First-principles data

At the r2SCAN level, an O atom (bonded to 2 Ga and 1 Zn; 2.69 Å from the defect) at an O vacancy holding two H (charge 0; as two H on metals; the missing O was bonded to 3 Ga and 1 Zn; nearest metals Ga at 1.7 Å, Ga at 2.0 Å, Ga at 2.4 Å, Zn at 2.7 Å and Ga at 3.5 Å) in amorphous indium gallium zinc oxide with an atomic ratio of In:Ga:Zn = 1:4:1 (remark: not checked against measurements; a learned potential made the glass; with the core hole its sign may differ) shows an O 1s binding energy shift in the initial-state approximation, relative to the O mean in the pristine film of -0.57 eV and a change in the atom's initial-state O 1s binding energy on introducing the defect of 0.24 eV.

According to r2SCAN, an O atom (bonded to 1 In and 2 Ga; to 1 In and 3 Ga without the defect; 3.32 Å from the defect) at an O vacancy (charge +2; the missing O was bonded to 3 Ga; nearest metals Ga at 2.1 Å, Ga at 2.3 Å, Ga at 2.7 Å, Ga at 2.7 Å and Ga at 3.8 Å) in amorphous indium gallium oxide with an atomic In:Ga ratio of 1:5 (remark: not checked against measurements; a learned potential made the glass; without the cell's charged background, about 0.2 eV higher per unit of positive charge; with the core hole its sign may differ) has an O 1s binding energy shift in the initial-state approximation, relative to the O mean in the pristine film of -0.21 eV and a change in the atom's initial-state O 1s binding energy on introducing the defect of -0.33 eV.

At the r2SCAN level, an O atom (bonded to 2 In and 1 Zn; to 3 In and 1 Zn without the defect; 3.25 Å from the defect) at interstitial H (charge +1; as a hydroxyl; nearest metals Zn at 2.5 Å, In at 2.7 Å, Zn at 3.0 Å, Zn at 3.1 Å and Ga at 3.4 Å) in a-InGaZnO$_{4}$ at a low density of 5.24 g/cm³ (remark: not checked against measurements; a learned potential made the glass; includes a lasting rearrangement of the glass; without the cell's charged background, about 0.2 eV higher per unit of positive charge; with the core hole its sign may differ) shows an O 1s binding energy shift in the initial-state approximation, relative to the O mean in the pristine film of -0.58 eV and a change in the atom's initial-state O 1s binding energy on introducing the defect of -0.10 eV.

According to r2SCAN, an O atom (bonded to 1 In and 4 Zn; to 1 In and 3 Zn without the defect; 3.07 Å from the defect) at an O vacancy (charge 0; the missing O was bonded to 2 In and 2 Zn; nearest metals Zn at 1.5 Å, Zn at 1.6 Å, In at 2.3 Å, In at 2.6 Å and Zn at 2.9 Å) in amorphous In-Zn oxide (In:Zn = 1:2) (remark: not checked against measurements; a learned potential made the glass; with the core hole its sign may differ) has an O 1s binding energy shift in the initial-state approximation, relative to the O mean in the pristine film of 0.25 eV and a change in the atom's initial-state O 1s binding energy on introducing the defect of 0.09 eV.

According to r2SCAN, an O atom (neighbours Zn at 1.92 Å (which has 5 O), In at 2.14 Å (5 O), In at 2.28 Å (6 O), In at 2.44 Å (5 O)) in amorphous indium gallium zinc oxide with an atomic ratio of In:Ga:Zn = 3:2:1 (quenched structure 4, no defects) (remark: not checked against measurements; a learned potential made the glass) has an O 1s binding energy shift in the initial-state approximation, relative to the O mean in the pristine film of -0.19 eV.

At the r2SCAN level, an O atom (bonded to 1 In and 2 Ga; 3.98 Å from the defect) at an O vacancy with one H 3.4 Å away (charge +1; as H on metal; the missing O was bonded to 1 In and 3 Ga; the metals nearest to the vacant site are Ga at 1.8 Å, Ga at 2.0 Å, Ga at 2.2 Å, In at 2.7 Å and Ga at 3.3 Å) in amorphous indium gallium oxide with an atomic In:Ga ratio of 1:2 (remark: not checked against measurements; a learned potential made the glass; without the cell's charged background, about 0.2 eV higher per unit of positive charge; with the core hole its sign may differ) shows an O 1s binding energy shift in the initial-state approximation, relative to the O mean in the pristine film of 0.42 eV and a change in the atom's initial-state O 1s binding energy on introducing the defect of 0.08 eV.